We ran DD-r2SCAN on a Mn-on-Zn substitution (Mn_Zn) in ZnO (global-minimum configuration found for each charge state) (remark: not checked against measurements) and found that its relaxation volume ΔV_rel of the +2 charge state, Fermi energy at the valence band edge is 5.3 Å^3, its relaxation volume (charge state +2, electron reservoir at the CBM) is 10.2 Å^3, its formation energy shift per percent of tensile biaxial (001) strain, q = +2, at EF = EV is -114 meV/%, its strain sensitivity of the defect formation energy under [100] uniaxial tensile stress, signed minimum over orientations (q = +2, Fermi level at VBM) is -60 meV/% and its max. dE_f/dε over orientations (uniaxial stress ∥ [100], tensile ε > 0, q = +2, EF = E_VBM) is -17 meV/%.
We ran DFT-LDA on wurtzite AlN containing 8.33 at.% scandium relative to total cations ((0001) growth plane, -2% biaxial strain, disorder represented by a single quasi-random Al44Sc4N48 supercell) (remark: not checked against measurements) and found that its lattice parameter a is 3.063 Å and its unit-cell edge c is 5.025 Å.
We ran optB88-vdW//rev-vdW-DF2 on the reaction Ru(acac)2(CO)2(g) + 9 O2(g) → Ru(s) + 12 CO2(g) + 7 H2(g) (acac: acetylacetonate) (remark: this method missed its lab check, putting depositions too far uphill) and found that its reaction energy (electronic) is -34.25 eV, its reaction Gibbs energy at 200 °C with all gaseous species at partial pressures of 1 bar is -40.47 eV, its reaction Gibbs energy at 300 °C with all gaseous species at partial pressures of 1 bar is -41.52 eV and its reaction Gibbs energy at 400 °C with all gaseous species at partial pressures of 1 bar is -42.59 eV.
We ran r2SCAN ΔSCF on a Li-on-In substitution (Li_In) in bixbyite In2O3 (charge 0, on the In site with 6 O at 2.13 to 2.23 Å, atom: Li with 6 O at 2.10 to 2.24 Å, part of the defect) (remark: such values missed their lab check, which had only other elements) and found that its Li 1s core-level shift with respect to Li_In in the -2 charge state is 0.56 eV, its initial-state Li 1s binding-energy shift with respect to the Li_In defect with charge -2 is 0.63 eV and its core-hole screening contribution to the Li 1s binding-energy shift with respect to substitutional Li_In with charge -2 is -0.07 eV.
We ran HSE06 hybrid DFT on a Hg-on-Si substitution (Hg_Si) in zinc blende SiGe (space group F-43m) (ordered alloy, ground-state structure in each charge state) (remark: not checked against measurements) and found that its (-2/-1) defect level above the top of the valence band is 0.63 eV, its pressure coefficient of the energy separation from the VBM up to the (-1/-2) level is 3 meV/GPa and its pressure coefficient of EC − ε(-1/-2) is -20 meV/GPa.
When the complex formed by a vacancy on the C sublattice and a P-on-Si substitution (V_C–P_Si) in 4H-SiC (4H polytype, charge +2, spin 1/2, on the quasi-cubic site of C and the quasi-cubic site of Si, about C3v symmetry, nucleus: Si with 4 C at 1.88 to 1.89 Å, 4.43 Å from the atom with the most spin, mean of 3 alike) is calculated with PBEsol on HSE06 geometries (remark: the isotropic part lacks core polarization), the ²⁹Si Fermi contact term is -6.61 MHz and the b(²⁹Si) (A∥ = a + 2b) is -0.28 MHz.
We ran r2SCAN meta-GGA on interstitial Ni in beta-MoSi2 (space group P6222) (remark: may be far off, from a poor partition) and found that its net atomic charge of Ni from Bader analysis, defect charge state 0 is -2.36 e.
When the solution-phase Si-Si bond oxidation of SiH2(OH)-Si(SiH3)3 (Si cluster model, oxidizer: H2O2, solvent: water) (stepwise oxidation mechanism, 3 additional explicit waters, etchant concentration 1 mol/L) is calculated with ωB97M-V/C-PCM//B3LYP-D4 (remark: this method missed its lab check; a structure keeps a stray imaginary mode), the free energy of intermediate 1 (adduct) at 25 °C with respect to the separated reactants is 78.1 kJ mol⁻¹.